First-principles data

When substitutional Mg on Ti sites at the (113) twin boundary in C54 TiSi2 (solute loading 2.79 atoms nm⁻², a the shortest axis, c the longest) is calculated with r2SCAN + Landauer transport (remark: this method missed its lab check on pure metals' clean boundaries; the solute changed the boundary's structure; may not be converged), the specific resistance added to the clean boundary's is 0.57 fΩ m², the specific resistance is 2.24 fΩ m², the mean electron reflection probability is 57.4 % and the Landauer conductance per area is 0.2559 ×10¹⁵ S/m².
When Zn in fcc Ir (at the Σ7 (321)[-111] STGB) (sitting substitutionally on Ir positions, solute excess counted as 3.62 solute atoms per nm²) is calculated with r2SCAN + Landauer transport (remark: this method missed its lab check on pure metals' clean boundaries; may not be converged), the specific resistance added to the clean boundary's is 0.035 fΩ m², the specific resistance is 0.790 fΩ m², the mean electron reflection probability is 61.3 % and the Landauer conductance per area is 0.7757 ×10¹⁵ S/m².
When the N-decorated Σ17 [001](530) symmetric tilt GB of bcc-W (interstitial, 3.42 solute atoms/nm²) is calculated with LAK + Landauer transport (remark: the same calculation in r2SCAN missed its lab check on pure metals' clean boundaries; the solute changed the boundary's structure; the functionals differ widely on the added resistance; may not be converged), the specific resistance added to the clean boundary's is -0.1 fΩ m², the specific resistance is 1.67 fΩ m², the mean electron reflection probability is 55.1 % and the Landauer conductance per area is 0.3294 ×10¹⁵ S/m².
When Mg at the (11-21)[1-100] symmetric tilt grain boundary in hcp Ru (substituting for Ru, 4.77 solute atoms per nm²) is calculated with PBEsol + Landauer transport (remark: the same calculation in r2SCAN missed its lab check on pure metals' clean boundaries; the solute changed the boundary's structure; may not be converged), the specific resistance added to the clean boundary's is 0.263 fΩ m², the specific resistance is 0.660 fΩ m², the mean electron reflection probability is 50.8 % and the Landauer conductance per area is 0.7699 ×10¹⁵ S/m².